According to r2SCAN+U, trigonal Fe15MoO24 (P3m1) has a formation enthalpy of -1.67 eV atom⁻¹.
According to r²SCAN, Cs3Fe4S6 (P-1) has a formation enthalpy of -1.00 eV atom⁻¹.